Calculated properties

Within ωB97M-V//r2SCAN+rVV10, the reaction In* + 3 HCl(g) + 2 THF(g) → In vacancy holding 3 H + InCl3(THF)2(g) at a top In atom (originally bonded to 5 O) on In2O3 (bixbyite), (111) surface, no adsorbates (surface area of 1.78 nm² per cell) (remark: not checked against measurements) is found to have an overall reaction energy, normalised to the number of atoms removed of -3.33 eV. Within DD-r2SCAN, the point defect Mn_La in hexagonal lanthanum oxide in P-3m1 (spin-polarized, total moment 2 μB at charge state +2 and 3 μB at charge state +1) (remark: one charge is never the lowest (negative U)) is found to have a generalised configuration coordinate offset ΔQ between the +2 and +1 charge states of 3.03 amu^½ Å and a largest single-atom relaxation between charge states +2 and +1 of 0.26 angstrom. Within PBE0-D3(BJ), gaseous BF3(PMe3) is found to have a permanent electric dipole moment of 7.03 D, a HOMO level of -8.00 eV, a calculated frontier orbital energy gap of 7.44 eV, a zero-point vibrational energy (ZPVE) of 332.1 kJ/mol, a standard molar entropy S°_m(298 K) of 417 J/(mol K) and a calculated harmonic wavenumber of the strongest IR absorption band of 1184 cm⁻¹. Within optB88-vdW//PBE0-D3(BJ), the gas-phase reaction Al(dmap)Cl2 → Al(CH3N(CH2)CH3)Cl2 + CH3CHO (dmap: 1-dimethylamino-2-propoxide) (remark: not checked against measurements) is found to have a molar reaction enthalpy at 298 K of 256.4 kJ/mol. Within harmonic transition-state theory on RPBE//rev-vdW-DF2, the reaction Ta((CH3)3CN)(N(CH3)2)3(NH2)* → Ta((CH3)3CN)(N(CH3)2)2(NH2)* + N(CH3)2* on N-terminated ε-TaN(10-11) is found to have a log10 of the forward rate constant in s⁻¹ at 200 °C of 5.1, a log10 of the forward rate constant in s⁻¹ at 300 °C of 6.3, a log10 of the forward rate constant in s⁻¹ at 400 °C of 7.1 and a log10 k_b (s⁻¹ per site, unit coverages) at 300 °C of -1.6. The recoil ejection of H from the surface of initially bare Mo(110), then modified (added H: 4.8 per nm²) (kick along the outward normal to the H atom, which has 3 H-Mo bonds to the surface and is outermost, 0.84 nm² cell at 0 K, one trajectory after a recoil of 3.246 eV) was studied in r2SCAN molecular dynamics, where its instantaneous restoring force experienced by H at time 2.22 fs equals 1.66 eV/Å, its instantaneous restoring force experienced by H at time 4.79 fs equals 1.95 eV/Å, its instantaneous restoring force experienced by H at time 7.56 fs equals 1.69 eV/Å, its instantaneous restoring force experienced by H at time 12.47 fs equals 0.60 eV/Å and its instantaneous restoring force experienced by H at time 19.79 fs equals 0.24 eV/Å. One Cl2 molecule in porous organosilicate glass (SiCOH) with two methyl groups to three Si (modelled as Si27C18O45H54) (at one cell's bottleneck, centred 3.03 Å from the nearest atom of the undisturbed glass, closest contact Cl to H 2.64 Å) was studied in r2SCAN+rVV10 (remark: the glass is a bond-switching model; for the intact gas, which may also react with the glass; a lower path may be missing), where its jump distance equals 3.8 angstrom, its largest net atomic displacement in the glass network on barrier crossing equals 0.3 angstrom, its ΔE‡ for that one hop from the shallower to the deeper site (coarser settings) equals 0.06 eV and its single-hop migration barrier from the deeper site (coarser settings) equals 0.07 eV. interstitial hydrogen close to the interface between Al2O3 and GaN(0001) (0.8 Å inside GaN from interface 2, where its N face (000-1) meets Al2O3, charge +1 geometry bonded to 1 N, charge -1 geometry bonded to 3 Al) was studied in HISS (remark: one site in one model; one charge is only metastable; the H stays a proton, with its electrons on the stack's own atoms; the same calculation in HSE06 missed its lab check), where its +1/0 trap level above the GaN valence band edge equals 5.13 eV.